{"compound": "Sc2Ni2Si", "space_group": "Immm", "system": "Ga substituting for Si, 16.7% Ga", "method": "PBEsol", "density of states within about 0.4 eV of the Fermi energy [states/eV per atom]": 0.747}
{"compound": "Ti6CN", "space_group": "P-31c", "method": "r2SCAN+rVV10", "density of states within about 0.4 eV of the Fermi energy [states/eV per atom]": 0.831}